DFT results

We ran PBEsol on palladium incorporated on the ruthenium sublattice (13-fold site) in Ti₂Ta₂NbRu₅ in P4/mmm (1-in-20 replacement) and found that its mean density of states in a window of roughly ±0.4 eV centred on EF is 0.630 states/eV per atom.

When a neutral palladium vacancy (site 1 of 4) in Cr₂Pd₉Sb in P4/mmm (calculated in a cell of 24 atoms) is calculated with PBEsol, the mean density of states in a window of roughly ±0.4 eV centred on EF is 0.956 states/eV per atom, the spin polarization near EF is 49.62 %, the net magnetic moment of the simulation cell (spin only) is 12.26 Bohr magnetons and the maximum atom-resolved spin moment is 3.007 Bohr magnetons.

When a neutral zirconium vacancy (next to 4 Ge and 2 Si) in Zr₃GeSi in C2/m (calculated in a cell of 30 atoms) is calculated with r²SCAN+SOC, the mean density of states in a window of roughly ±0.4 eV centred on EF is 0.678 states/eV per atom.

We ran r²SCAN-L on nickel incorporated on the niobium sublattice in 1T-niobium diselenide (11.1% Ni doping) and found that its mean density of states in a window of roughly ±0.4 eV centred on EF is 0.538 states/eV per atom.

We ran r²SCAN+D3(BJ) on L12 NbIr₃ and found that its mean density of states in a window of roughly ±0.4 eV centred on EF is 0.384 states/eV per atom.

When Fe₆Co₂PdPtNi₂ in Cm is calculated with AM05, the mean density of states in a window of roughly ±0.4 eV centred on EF is 1.081 states/eV per atom, the spin polarization near EF is -28.12 % and the maximum atom-resolved spin moment is 2.673 Bohr magnetons.

When WMnFe₄ in F4̄3m is calculated with TM, the mean density of states in a window of roughly ±0.4 eV centred on EF is 0.915 states/eV per atom, the spin polarization near EF is -20.09 % and the maximum atom-resolved spin moment is 3.344 Bohr magnetons.

We ran optB86b-vdW on Ta₄Al₃ in P6/mmm and found that its mean density of states in a window of roughly ±0.4 eV centred on EF is 0.757 states/eV per atom.